Computed values

formula; symmetry; case; theory; remark; formation enthalpy [eV]
CsLa2CuSe4; Cmcm; neutral La interstitial, 32-atom cell, from the pure elements; r²SCAN+D3(BJ)-ATM; doubtful: it includes the strain energy of another functional's geometry; 1.6